Computed values

Compound  Space group  Method  Average DOS within approximately ±0.2 eV of the Fermi level [states/eV per atom]
CaRhGeSi2  I4mm  LDA+SOC  0.363